We ran LDA on Ti<sub>2</sub>PtNiSi<sub>4</sub> (Pm) (-0.5% biaxial strain in the (001) plane) and found that its density of states within about 0.2 eV of the Fermi level is 0.333 states/eV per atom, its energy relative to the unstrained cell is 0.566 meV/atom and its mean in-plane stress, positive in tension is -1.111 GPa.